Relaxed structures from a DFT study of these cases:
- MoF6 adsorbed on a full inhibitor layer of butanethiol (bound by BuSH → C4H9S* + ½ H2; 6.1 per nm²) on bare W(110)
- the reaction MoF6 → MoF5* + F* at a full inhibitor layer of butanethiol (bound by BuSH → C4H9S* + ½ H2; 6.1 per nm²) on bare W(110)
- the reaction [C4H9S]* + MoF6 → F* + [C4H9S]MoF5* at a full inhibitor layer of butanethiol (bound by BuSH → C4H9S* + ½ H2; 6.1 per nm²) on bare W(110)
- MoF6 adsorbed on a full inhibitor layer of butanethiol (bound by BuSH → C4H9S* + ½ H2; 6.1 per nm²), less one molecule per cell, on bare W(110)
- the reaction MoF6 → MoF5* + F* at a full inhibitor layer of butanethiol (bound by BuSH → C4H9S* + ½ H2; 6.1 per nm²), less one molecule per cell, on bare W(110)

They can include metastable forms and reference structures, such as a clean host or a free molecule. Learned potentials proposed many of the starting structures, and made any amorphous part.

A slab (C32F6H72MoS8W84), relaxed in r2SCAN+rVV10 with the first 42 atoms held:
203
Lattice="12.9382 0 0 -5.9863 11.47 0 0 0 30" pbc="T T F"
W 3.862 0.273 6
W 11.586 0.819 6
W 6.373 1.365 6
W 1.159 1.912 6
W 8.883 2.458 6
W 3.669 3.004 6
W -1.545 3.55 6
W 6.179 4.096 6
W 0.965 4.643 6
W 8.69 5.189 6
W 3.476 5.735 6
W -1.738 6.281 6
W 5.986 6.827 6
W 0.772 7.374 6
W 8.497 7.92 6
W 3.283 8.466 6
W -1.931 9.012 6
W 5.793 9.558 6
W 0.579 10.104 6
W -4.635 10.651 6
W 3.09 11.197 6
W 0 0 8.235
W 7.724 0.546 8.235
W 2.51 1.092 8.235
W 10.235 1.639 8.235
W 5.021 2.185 8.235
W -0.193 2.731 8.235
W 7.531 3.277 8.235
W 2.317 3.823 8.235
W 10.042 4.37 8.235
W 4.828 4.916 8.235
W -0.386 5.462 8.235
W 7.338 6.008 8.235
W 2.124 6.554 8.235
W -3.09 7.101 8.235
W 4.635 7.647 8.235
W -0.579 8.193 8.235
W 7.145 8.739 8.235
W 1.931 9.285 8.235
W -3.283 9.832 8.235
W 4.441 10.378 8.235
W -0.772 10.924 8.235
W 8.862 2.467 10.444
W 3.67 3.012 10.449
W 8.488 7.921 10.439
W 0.564 10.105 10.444
W -4.625 10.64 10.448
W 3.104 11.182 10.44
W 3.871 0.296 10.474
W 11.581 0.815 10.492
W 6.378 1.375 10.462
W 1.153 1.914 10.518
W -1.527 3.556 10.5
W 6.163 4.088 10.474
W 0.955 4.646 10.516
W 8.692 5.176 10.454
W 3.468 5.733 10.493
W -1.746 6.293 10.452
W 5.99 6.818 10.455
W 0.764 7.373 10.498
W 3.289 8.466 10.465
W -1.928 8.999 10.455
W 5.792 9.568 10.5
W 7.742 0.55 12.593
W 2.531 1.083 12.623
W 10.168 1.607 12.589
W 4.856 4.911 12.639
W 7.338 5.997 12.631
W -3.094 7.103 12.615
W 7.17 8.724 12.621
W 1.937 9.302 12.65
W -3.297 9.808 12.629
W -0.842 10.877 12.561
W 7.584 3.308 12.692
W 10.024 4.385 12.655
W -0.437 5.503 12.735
W 2.232 6.598 12.706
W 4.68 7.613 12.67
W -0.56 8.184 12.719
W 5.027 2.194 12.757
W -0.231 2.701 12.752
W 2.362 3.772 12.759
W 4.421 10.334 12.772
W -5.932 11.379 12.753
S 6.153 0.727 14.364
S 11.678 1.145 14.358
S 0.639 4.218 14.427
F 0.656 9.065 14.393
S 6.368 7.293 14.474
S -4.184 11.112 14.523
S 4.046 3.594 14.571
S -1.698 6.929 14.577
S 8.975 3.466 14.713
F 2.375 6.551 14.767
F 4.392 9.93 14.758
Mo 2.681 8.612 15.092
H 8.074 8.538 15.637
H -1.949 9.042 15.695
H 3.377 0.996 15.79
H 1.759 1.713 15.785
H 5.619 4.948 15.821
H 6.461 9.293 15.783
C 2.315 0.783 15.932
H 3.982 5.607 15.876
C 7.021 8.361 15.877
C 4.573 4.699 15.999
H 7.54 4.949 15.973
H 9.216 5.508 16.016
C -1.516 8.093 16.025
F 2.333 10.271 15.969
C 6.497 1.135 16.136
C 8.573 4.63 16.109
H 0.904 5.834 16.117
H 7.587 1.138 16.161
C 11.645 1.362 16.184
C 0.919 4.748 16.189
F 4.104 7.947 16.187
H -0.443 8.212 16.171
H 6.129 2.156 16.251
H 11.212 2.357 16.296
H 1.94 4.433 16.396
H 9.829 0.268 16.493
H -0.247 1.375 16.49
F 1.495 7.949 16.494
H 5.275 10.788 16.728
C 10.838 0.31 16.905
H -1.078 4.473 16.927
H 0.334 10.649 16.986
H 4.845 0.142 17.118
C 2.014 0.098 17.248
C 5.937 0.185 17.171
C -0.048 4.249 17.229
H -3.26 7.569 17.201
C 6.82 7.709 17.228
H 3.425 3.444 17.332
C 4.346 4.038 17.347
H 7.449 6.82 17.307
H 5.78 7.392 17.309
C -2.167 7.549 17.282
H -3.384 10.645 17.31
H -5.021 11.249 17.265
H 8.254 2.923 17.373
H 0.027 3.169 17.351
C 8.773 3.887 17.422
H -1.884 6.5 17.428
H 9.835 3.644 17.547
H 5.151 3.328 17.564
H 6.581 9.595 18.229
H 3.426 5.746 18.278
H -1.966 9.415 18.331
C 10.777 0.575 18.407
H 1.713 1.894 18.4
C 7.135 8.662 18.378
H 8.195 8.936 18.36
H 7.465 0.819 18.535
C 2.297 0.967 18.47
H 3.349 1.274 18.47
H 7.238 4.936 18.498
C 4.261 5.064 18.474
H 5.159 5.688 18.466
H 0.175 5.996 18.479
H -0.607 8.337 18.515
C -1.702 8.363 18.488
C 6.38 0.672 18.553
H 10.294 1.542 18.591
C 0.262 4.908 18.573
H 5.945 1.66 18.746
C 8.283 4.645 18.652
H 3.047 10.789 18.677
H 11.794 0.661 18.814
H 1.309 4.712 18.831
H 8.847 5.579 18.759
H 4.557 9.981 19.032
C 4.032 10.934 19.125
H -1.696 4.591 19.436
H 0.492 10.216 19.534
C -0.649 4.384 19.672
C 6.768 8.069 19.733
C 0.035 11.195 19.689
C 1.966 0.246 19.771
H -0.546 3.3 19.784
C 4.115 4.398 19.836
H -3.361 7.926 19.823
C -2.27 7.881 19.814
H 5.696 7.858 19.782
H -1.046 11.053 19.761
H -5.079 11.448 19.812
H 7.781 2.916 19.859
H 3.229 3.758 19.872
C 8.39 3.82 19.929
H 7.296 7.129 19.911
H -3.448 10.789 19.861
H -1.98 6.847 20.011
H 9.419 3.506 20.118
H 4.982 3.768 20.057
H 3.905 11.152 20.187
H 7.013 8.751 20.55
H 6.371 0.114 20.647
H 2.192 0.865 20.641
H -0.427 4.844 20.636
H 4.027 5.136 20.635
H -1.904 8.491 20.644
H 8.05 4.386 20.799

A slab (C32F6H72MoS8W84, net moment 1.6 μB), relaxed in r2SCAN+rVV10 with the first 42 atoms held:
203
Lattice="12.9382 0 0 -5.9863 11.47 0 0 0 30" pbc="T T F"
W 3.862 0.273 6
W 11.586 0.819 6
W 6.373 1.365 6
W 1.159 1.912 6
W 8.883 2.458 6
W 3.669 3.004 6
W -1.545 3.55 6
W 6.179 4.096 6
W 0.965 4.643 6
W 8.69 5.189 6
W 3.476 5.735 6
W -1.738 6.281 6
W 5.986 6.827 6
W 0.772 7.374 6
W 8.497 7.92 6
W 3.283 8.466 6
W -1.931 9.012 6
W 5.793 9.558 6
W 0.579 10.104 6
W -4.635 10.651 6
W 3.09 11.197 6
W 0 0 8.235
W 7.724 0.546 8.235
W 2.51 1.092 8.235
W 10.235 1.639 8.235
W 5.021 2.185 8.235
W -0.193 2.731 8.235
W 7.531 3.277 8.235
W 2.317 3.823 8.235
W 10.042 4.37 8.235
W 4.828 4.916 8.235
W -0.386 5.462 8.235
W 7.338 6.008 8.235
W 2.124 6.554 8.235
W -3.09 7.101 8.235
W 4.635 7.647 8.235
W -0.579 8.193 8.235
W 7.145 8.739 8.235
W 1.931 9.285 8.235
W -3.283 9.832 8.235
W 4.441 10.378 8.235
W -0.772 10.924 8.235
W 8.854 2.46 10.437
W 8.691 5.183 10.437
W -1.742 6.295 10.449
W 8.487 7.917 10.44
W 0.576 10.101 10.45
W -4.619 10.629 10.438
W 3.871 0.289 10.465
W 11.576 0.815 10.514
W 6.371 1.37 10.451
W 1.153 1.914 10.515
W 3.667 3.013 10.451
W -1.539 3.546 10.506
W 6.153 4.094 10.46
W 0.955 4.646 10.513
W 3.461 5.73 10.489
W 5.981 6.825 10.453
W 0.773 7.374 10.499
W 3.288 8.475 10.473
W -1.922 8.992 10.45
W 5.792 9.581 10.505
W 3.11 11.195 10.469
W -0.841 10.851 12.55
W 7.69 0.54 12.62
W 2.548 1.082 12.614
W 7.529 3.328 12.616
W 10.023 4.406 12.621
W 4.851 4.916 12.638
W 7.344 6.002 12.627
W -3.086 7.092 12.627
W 4.678 7.609 12.631
W 7.171 8.705 12.626
W -3.288 9.792 12.623
W 10.053 1.686 12.696
W -0.239 2.676 12.714
W -0.422 5.477 12.717
W 2.218 6.579 12.694
W -0.543 8.167 12.727
W 1.929 9.321 12.663
W -5.854 11.332 12.732
W 5.03 2.179 12.774
W 2.362 3.763 12.772
W 4.428 10.379 12.789
S 11.696 1.043 14.281
S 6.093 0.675 14.386
S 0.632 4.19 14.443
S 9.005 3.221 14.536
S 6.338 7.244 14.467
F 0.726 9.032 14.45
S -4.109 11.131 14.52
S 4.076 3.603 14.562
S -1.676 6.932 14.576
F 2.408 6.62 14.76
F 4.392 9.865 14.769
Mo 2.665 8.658 15.32
H 8.08 8.405 15.665
H 8.822 5.253 15.79
H -2.155 8.954 15.781
H 3.486 0.813 15.888
H 1.922 1.63 15.919
H 5.76 4.649 15.924
C 7.035 8.201 15.919
H 6.464 9.13 15.925
C 2.413 0.656 16.014
C 9.274 4.29 16.042
H 4.241 5.57 15.958
H 7.587 1.05 16.142
C 6.497 1.055 16.149
C 11.761 1.356 16.084
H 10.355 4.437 16.117
C 4.676 4.572 16.052
H 0.491 5.873 16.102
C -1.571 8.07 16.052
H 11.314 2.347 16.179
C 0.893 4.863 16.169
H 1.974 4.955 16.236
H -0.521 8.335 16.153
F 2.432 10.333 16.227
H -0.113 1.426 16.309
H 6.141 2.076 16.288
F 4.089 7.997 16.424
H 10.009 0.237 16.643
F 1.441 7.934 16.628
H 5.503 10.811 16.788
C 11.055 0.333 16.942
H 0.326 10.553 16.961
H 4.882 0.088 17.219
C 5.975 0.095 17.194
H 7.594 3.663 17.227
H 7.481 6.524 17.196
C 6.873 7.437 17.217
H 8.98 2.596 17.333
C 8.689 3.652 17.288
C 4.283 3.884 17.346
H -0.763 3.999 17.252
C 0.323 4.099 17.336
H -1.641 6.36 17.348
H 5.83 7.134 17.315
H -3.153 7.245 17.272
C -2.065 7.371 17.302
H -3.391 10.431 17.305
H -4.991 11.132 17.285
C -3.925 11.388 17.29
H 4.755 2.898 17.416
H 0.732 3.085 17.379
H 3.204 3.694 17.36
H 6.727 9.251 18.344
C 11.157 0.722 18.415
C 7.255 8.294 18.421
H 8.323 8.538 18.388
H 7.623 0.606 18.457
H 1.847 1.662 18.534
H 5.739 4.941 18.526
H 8.87 5.41 18.524
H 4.158 5.688 18.509
C -1.636 8.138 18.548
H -0.545 8.222 18.534
H -2.013 9.166 18.489
C 6.535 0.525 18.551
C 2.387 0.709 18.555
H 3.45 0.971 18.566
H 10.708 1.712 18.564
H 10.236 4.327 18.615
C 9.141 4.35 18.566
C 4.667 4.719 18.565
C 0.664 4.837 18.633
H 0.225 5.839 18.601
H 12.213 0.831 18.697
H 1.746 4.997 18.68
H 6.176 1.533 18.791
H 3.449 11.026 19.026
H 4.976 10.195 19.24
C 4.491 11.171 19.319
H 0.622 10.046 19.48
C 6.904 7.632 19.746
C 0.209 11.036 19.682
C 8.553 3.714 19.818
H 7.461 3.762 19.806
C -2.098 7.493 19.847
H 5.827 7.463 19.817
H -0.872 10.93 19.803
C -3.958 11.414 19.823
H 8.833 2.659 19.893
H 0.663 3.101 19.94
H 3.266 3.794 19.944
H -0.887 3.93 19.857
C 4.334 4.017 19.875
C 0.194 4.087 19.872
H -1.718 6.471 19.934
H 7.397 6.661 19.85
H -3.188 7.442 19.903
H -3.411 10.47 19.881
H -5.024 11.174 19.85
H 4.87 3.068 19.961
H 10.504 0.009 20.366
H 7.206 8.25 20.595
H 0.618 11.387 20.632
H 2.266 0.523 20.718
H 8.899 4.219 20.722
H 4.603 4.631 20.736
H -1.745 8.054 20.715
H 0.438 4.635 20.784

A slab (C32H72S8W84), relaxed in r2SCAN+rVV10 with the first 42 atoms held:
196
Lattice="12.9382 0 0 -5.9863 11.47 0 0 0 27.5" pbc="T T F"
W 3.862 0.273 6
W 11.586 0.819 6
W 6.373 1.365 6
W 1.159 1.912 6
W 8.883 2.458 6
W 3.669 3.004 6
W -1.545 3.55 6
W 6.179 4.096 6
W 0.965 4.643 6
W 8.69 5.189 6
W 3.476 5.735 6
W -1.738 6.281 6
W 5.986 6.827 6
W 0.772 7.374 6
W 8.497 7.92 6
W 3.283 8.466 6
W -1.931 9.012 6
W 5.793 9.558 6
W 0.579 10.104 6
W -4.635 10.651 6
W 3.09 11.197 6
W 0 0 8.235
W 7.724 0.546 8.235
W 2.51 1.092 8.235
W 10.235 1.639 8.235
W 5.021 2.185 8.235
W -0.193 2.731 8.235
W 7.531 3.277 8.235
W 2.317 3.823 8.235
W 10.042 4.37 8.235
W 4.828 4.916 8.235
W -0.386 5.462 8.235
W 7.338 6.008 8.235
W 2.124 6.554 8.235
W -3.09 7.101 8.235
W 4.635 7.647 8.235
W -0.579 8.193 8.235
W 7.145 8.739 8.235
W 1.931 9.285 8.235
W -3.283 9.832 8.235
W 4.441 10.378 8.235
W -0.772 10.924 8.235
W 8.863 2.472 10.447
W 3.118 11.195 10.443
W 3.881 0.286 10.486
W 11.585 0.828 10.475
W 6.379 1.369 10.469
W 1.163 1.887 10.478
W 3.659 3.01 10.463
W -1.529 3.555 10.484
W 6.154 4.093 10.482
W 0.946 4.626 10.473
W 8.692 5.18 10.464
W 3.466 5.745 10.476
W -1.742 6.28 10.491
W 5.976 6.827 10.468
W 0.761 7.355 10.475
W 8.489 7.913 10.464
W 3.273 8.474 10.455
W -1.93 9.004 10.467
W 5.8 9.565 10.493
W 0.588 10.108 10.463
W -4.62 10.642 10.457
W 7.745 0.521 12.604
W 2.51 1.095 12.635
W 10.217 1.649 12.618
W 2.321 3.807 12.641
W 2.122 6.564 12.596
W -0.535 8.228 12.64
W 7.132 8.728 12.626
W 1.929 9.264 12.617
W -3.295 9.818 12.636
W -0.163 2.76 12.688
W 7.558 3.313 12.68
W 10.013 4.359 12.669
W 4.827 4.914 12.653
W 7.324 6.004 12.656
W -3.111 7.094 12.669
W 4.606 7.634 12.698
W 4.4 10.317 12.656
W -0.799 10.849 12.666
W 5.02 2.187 12.775
W -0.413 5.455 12.79
W -5.963 11.439 12.767
S 11.181 0.35 14.365
S 6.202 0.788 14.392
S 3.907 3.558 14.526
S -1.523 7.067 14.533
S 6.27 7.254 14.483
S -4.248 11.116 14.515
S 8.945 3.408 14.694
S -0.671 3.915 14.747
H 8.118 5.446 15.745
H -1.493 9.183 15.705
H 1.505 4.062 15.838
H 6.598 9.274 15.794
H 3.201 1.037 15.855
H 1.506 1.558 15.948
H 5.613 4.56 15.919
H 4.101 5.491 15.939
H 7.993 8.175 15.896
C 2.175 0.694 16.006
C 4.527 4.488 16.033
C 8.862 4.698 16.032
H 9.849 5.171 16.028
H 0.569 5.558 15.977
C -1.129 8.188 15.978
H -0.036 8.218 16.029
C 6.902 8.237 15.955
C 6.555 1.273 16.145
C 0.517 4.468 16.062
C 11.18 0.535 16.202
H 7.643 1.374 16.164
H 6.126 2.27 16.241
H 10.903 1.58 16.372
H 3.236 11.151 16.397
H 12.211 0.376 16.525
H 4.534 10.001 16.583
C 4.232 11.024 16.836
H 0.48 10.796 17.058
H 4.965 0.23 17.157
C 6.055 0.329 17.216
C -1.753 7.647 17.248
H -2.847 7.66 17.155
H 5.249 7.683 17.208
C 6.345 7.654 17.239
H 3.023 3.674 17.332
C 4.109 3.804 17.321
H 6.619 6.595 17.302
H -3.305 10.501 17.265
H -4.993 10.947 17.324
C -3.981 11.365 17.282
H 4.526 2.792 17.362
H 7.523 3.735 17.423
C -0.025 4.042 17.417
C 8.574 4.046 17.374
H -1.114 4.187 17.427
H -1.472 6.594 17.37
H 9.165 3.124 17.463
H 0.127 2.964 17.553
H 6.5 9.43 18.436
H -1.603 9.485 18.354
C 4.167 11.19 18.35
C 2.257 0.728 18.536
H 3.291 1.089 18.532
H 1.631 1.627 18.505
H 5.631 4.744 18.518
H 9.962 5.203 18.53
H 4.101 5.588 18.52
H 0.341 5.87 18.482
H 8.363 5.898 18.461
C -1.327 8.433 18.482
C 6.844 8.39 18.478
H 7.94 8.438 18.452
H 9.75 0.71 18.592
C 6.468 0.873 18.586
H 7.561 0.936 18.624
C 4.547 4.587 18.556
H 1.671 4.743 18.554
C 0.58 4.806 18.591
C 8.898 4.947 18.561
H -0.232 8.419 18.55
H 2.321 10.076 18.562
H 6.116 1.907 18.673
H 3.772 9.116 18.819
H 5.18 11.171 18.768
C 3.324 10.097 18.994
H -3.022 7.889 19.723
H 0.342 10.508 19.741
H 4.867 0.019 19.783
C 5.958 0.064 19.77
H 5.297 7.684 19.827
C 6.386 7.748 19.781
C -1.929 7.891 19.771
C -4.008 11.42 19.815
H 4.652 2.92 19.947
H 3.095 3.739 19.934
C 4.174 3.899 19.863
C 0.076 4.293 19.933
C 8.564 4.296 19.896
H 6.777 6.731 19.878
H -3.407 10.507 19.86
H -5.058 11.12 19.867
H 9.119 3.362 20.021
H 7.499 4.055 19.963
H -1.015 4.342 19.985
H -1.609 6.861 19.951
H 0.361 3.247 20.084
H 3.225 10.237 20.072
H 6.724 8.319 20.648
H -1.633 8.49 20.635
H 2.203 0.543 20.704
H 6.284 0.508 20.713
H 4.481 4.494 20.726
H 8.813 4.948 20.737
H 0.478 4.872 20.767

A slab (C32F6H72MoS8W84), relaxed in r2SCAN+rVV10 with the first 42 atoms held:
203
Lattice="12.9382 0 0 -5.9863 11.47 0 0 0 30" pbc="T T F"
W 3.862 0.273 6
W 11.586 0.819 6
W 6.373 1.365 6
W 1.159 1.912 6
W 8.883 2.458 6
W 3.669 3.004 6
W -1.545 3.55 6
W 6.179 4.096 6
W 0.965 4.643 6
W 8.69 5.189 6
W 3.476 5.735 6
W -1.738 6.281 6
W 5.986 6.827 6
W 0.772 7.374 6
W 8.497 7.92 6
W 3.283 8.466 6
W -1.931 9.012 6
W 5.793 9.558 6
W 0.579 10.104 6
W -4.635 10.651 6
W 3.09 11.197 6
W 0 0 8.235
W 7.724 0.546 8.235
W 2.51 1.092 8.235
W 10.235 1.639 8.235
W 5.021 2.185 8.235
W -0.193 2.731 8.235
W 7.531 3.277 8.235
W 2.317 3.823 8.235
W 10.042 4.37 8.235
W 4.828 4.916 8.235
W -0.386 5.462 8.235
W 7.338 6.008 8.235
W 2.124 6.554 8.235
W -3.09 7.101 8.235
W 4.635 7.647 8.235
W -0.579 8.193 8.235
W 7.145 8.739 8.235
W 1.931 9.285 8.235
W -3.283 9.832 8.235
W 4.441 10.378 8.235
W -0.772 10.924 8.235
W 6.372 1.371 10.437
W 8.87 2.467 10.441
W 3.663 3.011 10.444
W 8.486 7.909 10.426
W 3.119 11.164 10.43
W 3.871 0.3 10.485
W 11.588 0.815 10.493
W 1.151 1.916 10.522
W -1.524 3.56 10.505
W 6.16 4.078 10.476
W 0.963 4.641 10.516
W 8.691 5.166 10.454
W 3.468 5.736 10.501
W -1.745 6.288 10.457
W 5.992 6.805 10.451
W 0.771 7.366 10.513
W 3.287 8.449 10.459
W -1.922 9.013 10.466
W 5.795 9.56 10.497
W 0.554 10.106 10.455
W -4.631 10.648 10.452
W 7.77 0.548 12.528
W 2.517 1.092 12.638
W 10.19 1.592 12.601
W 4.815 4.903 12.647
W 7.335 5.967 12.609
W -3.128 7.1 12.611
W 7.166 8.73 12.618
W 1.895 9.315 12.625
W -3.354 9.811 12.571
W 7.558 3.288 12.702
W 2.326 3.81 12.74
W 10.011 4.365 12.652
W 4.672 7.604 12.709
W -0.653 8.21 12.703
W 4.399 10.281 12.74
W -0.758 10.939 12.651
W 4.977 2.198 12.753
W -0.243 2.703 12.757
W -0.441 5.517 12.763
W 2.168 6.673 12.775
W 6.968 11.391 12.763
S 6.346 0.979 14.338
F -0.905 9.657 14.293
S 11.691 1.162 14.386
S 6.475 7.283 14.447
S 0.658 4.193 14.461
S -1.659 6.788 14.533
S -4.157 11.055 14.521
S 4.061 3.548 14.581
S 9.013 3.422 14.691
F 1.56 9.659 14.652
Mo 3.149 8.459 14.844
F 1.905 6.841 14.913
F 4.281 10.136 14.951
H 3.643 0.62 15.752
H 8.227 8.23 15.763
H 6.767 9.242 15.814
C 2.568 0.582 15.944
H 2.168 1.597 15.871
H 5.969 4.217 15.882
H 8.227 5.406 15.876
F 4.254 7.254 15.867
C 7.145 8.224 15.932
C 4.898 4.357 16.049
H 4.663 5.419 15.959
H -1.656 8.706 15.953
C 6.681 1.183 16.136
H 7.728 1.495 16.13
C 8.919 4.598 16.122
C -1.213 7.722 16.099
H -0.125 7.833 16.102
C 11.77 1.45 16.196
C 0.962 4.784 16.222
H 2.036 4.963 16.224
H 9.923 5.02 16.189
H 0.472 5.752 16.226
H 11.272 2.416 16.309
H -0.107 1.56 16.413
H 6.068 2.026 16.446
F 2.631 8.898 16.73
H 1.093 10.596 16.66
H 10.078 0.24 16.763
H 5.622 10.885 16.872
C 11.125 0.38 17.048
H -0.557 11.115 16.999
C 0.491 11.436 17.012
H -3.404 10.325 17.21
H 3.31 3.711 17.348
H 7.029 6.559 17.294
H -2.845 7.001 17.29
C 6.759 7.621 17.269
C -3.76 11.362 17.25
H 9.044 2.859 17.38
H 1.002 2.966 17.39
H 7.489 3.656 17.439
H -0.56 3.776 17.367
C 4.401 3.788 17.366
C 8.566 3.848 17.398
C 0.52 3.948 17.394
C -1.754 7.072 17.351
H 5.676 7.672 17.392
H -4.849 11.3 17.355
H 4.758 2.764 17.519
H -1.384 6.047 17.458
H 8.528 8.278 18.331
C 6.912 0.337 18.432
H 3.907 0.615 18.39
H 7.953 0.68 18.393
C 7.438 8.349 18.427
H -1.728 8.918 18.44
H 7.204 9.417 18.361
C 2.815 0.584 18.477
C 11.226 0.749 18.527
H 2.487 1.629 18.501
H 5.897 4.859 18.489
H 4.331 5.63 18.473
C 4.823 4.655 18.552
C -1.352 7.896 18.572
H -0.261 7.986 18.594
H 10.679 1.684 18.705
C 9.01 4.571 18.665
C 0.871 4.671 18.697
H 10.103 4.652 18.66
H 1.948 4.857 18.732
H 8.636 5.6 18.653
H 0.402 5.659 18.699
H 12.272 0.962 18.785
H 6.328 1.195 18.793
H 1.36 9.781 19.03
H 3.684 10.834 19.131
H 5.31 10.213 19.337
C 0.809 10.646 19.408
C 4.698 11.113 19.423
H -0.234 10.351 19.542
C 6.997 7.819 19.786
H -3.226 10.319 19.781
C -3.566 11.359 19.774
H -0.651 3.713 19.911
C 0.43 3.881 19.922
C 8.552 3.867 19.934
C 4.509 3.994 19.887
H 7.246 6.76 19.901
H -2.951 7.274 19.909
C -1.859 7.327 19.89
H 5.916 7.914 19.908
H -4.652 11.347 19.899
H 8.917 2.836 19.965
H 0.912 2.9 19.955
H 5.038 3.042 19.986
H 3.441 3.782 19.988
H 7.461 3.828 19.99
H -1.48 6.315 20.057
H 1.21 10.911 20.389
H 4.686 11.414 20.473
H 2.854 0.388 20.642
H 7.476 8.364 20.603
H 4.802 4.628 20.726
H -1.539 7.944 20.732
H 0.678 4.407 20.845
H 8.914 4.378 20.828

A slab (C32F6H72MoS8W84), relaxed in r2SCAN+rVV10 with the first 42 atoms held:
203
Lattice="12.9382 0 0 -5.9863 11.47 0 0 0 30" pbc="T T F"
W 3.862 0.273 6
W 11.586 0.819 6
W 6.373 1.365 6
W 1.159 1.912 6
W 8.883 2.458 6
W 3.669 3.004 6
W -1.545 3.55 6
W 6.179 4.096 6
W 0.965 4.643 6
W 8.69 5.189 6
W 3.476 5.735 6
W -1.738 6.281 6
W 5.986 6.827 6
W 0.772 7.374 6
W 8.497 7.92 6
W 3.283 8.466 6
W -1.931 9.012 6
W 5.793 9.558 6
W 0.579 10.104 6
W -4.635 10.651 6
W 3.09 11.197 6
W 0 0 8.235
W 7.724 0.546 8.235
W 2.51 1.092 8.235
W 10.235 1.639 8.235
W 5.021 2.185 8.235
W -0.193 2.731 8.235
W 7.531 3.277 8.235
W 2.317 3.823 8.235
W 10.042 4.37 8.235
W 4.828 4.916 8.235
W -0.386 5.462 8.235
W 7.338 6.008 8.235
W 2.124 6.554 8.235
W -3.09 7.101 8.235
W 4.635 7.647 8.235
W -0.579 8.193 8.235
W 7.145 8.739 8.235
W 1.931 9.285 8.235
W -3.283 9.832 8.235
W 4.441 10.378 8.235
W -0.772 10.924 8.235
W 8.867 2.467 10.44
W 5.995 6.811 10.446
W 8.495 7.912 10.429
W -4.626 10.649 10.444
W 3.877 0.301 10.481
W 11.577 0.809 10.48
W 6.377 1.366 10.451
W 1.148 1.907 10.515
W 3.671 3.008 10.452
W -1.525 3.555 10.496
W 6.161 4.079 10.471
W 0.964 4.629 10.508
W 8.693 5.169 10.453
W 3.469 5.735 10.489
W -1.744 6.287 10.457
W 0.769 7.362 10.506
W 3.284 8.452 10.465
W -1.918 9.016 10.462
W 5.79 9.564 10.496
W 0.565 10.108 10.466
W 3.106 11.174 10.46
W 7.741 0.571 12.597
W 2.511 1.095 12.631
W 10.184 1.6 12.592
W 4.823 4.902 12.628
W 7.336 5.991 12.606
W -3.123 7.108 12.608
W 7.175 8.737 12.605
W 1.912 9.301 12.643
W -3.339 9.82 12.557
W 7.563 3.306 12.684
W 2.321 3.803 12.718
W 10.001 4.375 12.655
W 4.66 7.604 12.692
W -0.646 8.224 12.686
W -0.737 10.947 12.66
W 6.965 11.396 12.743
W 5.011 2.173 12.757
W -0.252 2.681 12.751
W -0.456 5.503 12.753
W 2.158 6.642 12.769
W 4.423 10.304 12.765
F -0.935 9.642 14.298
S 11.631 1.064 14.399
S 0.614 4.132 14.403
S 6.442 7.336 14.43
S 6.269 0.892 14.488
S -1.524 6.805 14.516
S -4.202 11.068 14.507
S 4.119 3.606 14.552
S 8.9 3.616 14.731
F 1.634 9.581 14.684
F 1.877 6.605 14.906
Mo 3.118 8.23 14.857
F 4.297 9.904 14.969
H 3.374 0.985 15.741
H 1.752 1.683 15.698
H 0.014 8.268 15.715
H 6.882 9.367 15.656
H 5.418 5.235 15.785
H 7.699 5.446 15.803
F 4.217 6.989 15.83
H 8.189 8.177 15.812
C 2.315 0.768 15.886
H 9.451 5.617 15.945
C 7.107 8.326 15.888
C 5.037 4.252 16.048
C 8.62 4.913 16.033
C -0.681 7.497 16.037
H -1.021 11.107 16.121
C 5.957 0.089 16.157
H 9.443 0.092 16.195
C 11.499 0.658 16.221
H 5.859 3.543 16.165
C 0.577 4.146 16.24
H 0.716 10.763 16.193
H -1.414 3.333 16.252
H 5.867 11.099 16.278
H 9.712 1.805 16.415
H -0.101 6.667 16.434
H 1.199 3.299 16.537
H 1.11 5.059 16.506
H -2.208 8.878 16.633
C 10.075 0.819 16.71
H 12.203 1.323 16.726
H -1.335 5.004 16.737
F 2.57 8.615 16.743
C -0.818 4.046 16.83
H 3.338 5.068 17.035
C -1.674 8.015 17.048
C 1.996 0.154 17.234
H 7.066 1.621 17.171
C 4.107 4.316 17.238
C 6.551 7.896 17.228
C 6.124 1.073 17.295
H 5.32 1.816 17.276
H 6.616 6.807 17.314
H -2.432 7.255 17.269
H 5.49 8.143 17.296
H -5.049 11.355 17.255
H 3.604 3.351 17.373
C 8.583 4.26 17.41
H -3.441 10.684 17.352
H 9.296 3.432 17.451
H 7.597 3.813 17.577
H -0.227 9.202 18.095
C 9.943 0.634 18.223
H 1.906 2.084 18.193
H 3.666 9.953 18.156
C -0.763 3.624 18.3
H 8.381 8.301 18.302
C -0.931 8.399 18.326
H 7.251 9.629 18.296
C 2.291 1.082 18.412
H -0.289 2.639 18.373
H 5.328 5.656 18.386
H 8.302 6.129 18.447
C 7.315 8.54 18.382
H 8.915 0.894 18.496
H 3.373 1.198 18.532
C 4.845 4.686 18.521
C 8.903 5.223 18.548
H 9.948 5.543 18.458
H 5.318 10.446 18.537
C 6.124 0.362 18.647
H -0.306 7.558 18.64
H 10.584 1.353 18.744
H -1.786 3.493 18.662
H 5.644 3.958 18.701
C 4.265 10.69 18.697
H 0.957 11.105 18.666
H -0.786 11.252 18.748
H 0.998 4.771 18.877
C -0.031 4.605 19.203
H -0.536 5.574 19.212
H -2.503 9.633 19.165
C -1.861 8.8 19.46
H 0.577 0.527 19.618
H 3.168 5.531 19.595
C 1.666 0.587 19.71
H 7.15 1.935 19.735
C 3.918 4.748 19.727
H -2.516 7.972 19.745
C 6.777 8.111 19.741
C 6.248 1.323 19.82
H 5.719 8.367 19.835
H 4.069 10.584 19.767
H 5.393 2.002 19.867
H 3.391 3.799 19.87
C 8.674 4.606 19.921
H 6.866 7.031 19.88
H 9.24 3.677 20.037
H -3.962 11.059 19.972
H 7.618 4.366 20.068
H 0.005 4.24 20.231
H -1.303 9.108 20.347
H 1.895 1.254 20.543
H 4.47 4.966 20.644
H 7.316 8.598 20.556
H 8.975 5.285 20.722
H 6.299 0.786 20.769
